LAK on r2SCAN geometries run on InGaZnO₄ in the amorphous state, Zn atom (bonded to 4 O and 1 H; to 5 O without the defect; 1.80 Å from the defect) at an O vacancy holding two H (charge 0; as two H on metals; the missing O was bonded to 2 In, 1 Ga and 1 Zn; nearest metals Ga at 2.1 Å, In at 2.2 Å, Zn at 2.3 Å, In at 2.5 Å and Zn at 3.2 Å) (remark: such values missed their lab check; a learned potential made the glass; the sign means little, as η is near 1) finished: C_Q(⁶⁷Zn) = -19.4 MHz
r2SCAN meta-GGA run on non-crystalline In–Ga–Zn oxide with [In]:[Ga]:[Zn] = 5:1:6, Zn atom (bonded to 5 O; 3.76 Å from the defect) at an O vacancy (charge 0; the missing O was bonded to 1 In and 3 Zn; nearest metals In at 1.5 Å, Zn at 1.8 Å, Zn at 1.9 Å, Zn at 2.6 Å and Zn at 3.0 Å) (remark: such values missed their lab check; a learned potential made the glass) finished: C_Q(⁶⁷Zn) = 9.6 MHz, EFG asymmetry parameter η = 0.24
r2SCAN meta-GGA run on amorphous In-Zn oxide (In:Zn = 1:5), Zn atom (bonded to 5 O; 3.56 Å from the defect) at an O vacancy holding two H (charge 0; as two H on metals; the missing O was bonded to 1 In and 3 Zn; nearest metals Zn at 2.0 Å, Zn at 2.1 Å, In at 2.4 Å, Zn at 2.6 Å and Zn at 2.6 Å) (remark: such values missed their lab check; a learned potential made the glass) finished: C_Q(⁶⁷Zn) = 19.1 MHz, EFG asymmetry parameter η = 0.46
HSE06 on r2SCAN geometries run on amorphous In-Zn oxide (In:Zn = 1:1), Zn atom (bonded to 4 O; 3.98 Å from the defect) at an O vacancy holding one H (charge +1; as H on metal; the missing O was bonded to 2 In and 1 Zn; nearest metals In at 2.0 Å, Zn at 2.1 Å, In at 2.2 Å, In at 3.1 Å and Zn at 3.7 Å) (remark: such values missed their lab check; a learned potential made the glass) finished: C_Q(⁶⁷Zn) = 10.9 MHz